Simulation summary

| formula | symmetry | case | theory | result |
|---|---|---|---|---|
| BaGa2Po4 | I422, tetragonal | - | PET-MAD-S 1.6 (machine-learned potential) | volume 38.0 Å³ per atom |
| BeS2Zn | P3m1, trigonal | -3% uniaxial strain along [1-100] | PBEsol0 | theoretical band gap 4.49 eV |